DFT results

## Ag2CdPb (space group Pmm2, orthorhombic)
PBE results
remark: without LO-TO splitting
highest Γ-point phonon frequency: 121 1/cm

## GeSc2S4 (space group I-4m2, tetragonal)
PET-OMat-S (machine-learned potential) results
remark: without LO-TO splitting
highest Γ-point phonon frequency: 309 1/cm

## LuIn2GaO6 (space group R3, rhombohedral)
PBE results
remark: without LO-TO splitting
highest Γ-point phonon frequency: 594 1/cm

## wurtzite cadmium selenide, uniaxial [0001] strain of +1%
PET-OMat-S (machine-learned potential) results
remark: without LO-TO splitting
highest Γ-point phonon frequency: 172 1/cm

## LiAuF6 (space group R-3), +1.6% biaxial strain in the (0001) plane, other dimensions held
r²SCAN results
remark: without LO-TO splitting
highest Γ-point phonon frequency: 624 1/cm

## GeSb2S4, sheet
SevenNet-0 (machine-learned potential) results
remark: without LO-TO splitting
highest Γ-point phonon frequency: 281 1/cm

## ordered In0.5Ga0.5S, two-dimensional crystal, at the lattice parameters of InGaSe2
LDA results
remark: without LO-TO splitting
highest Γ-point phonon frequency: 308 1/cm

## Y5Al3N8 (space group C2/m, monoclinic)
PET-OMat-S (machine-learned potential) results
remark: without LO-TO splitting
highest Γ-point phonon frequency: 683 1/cm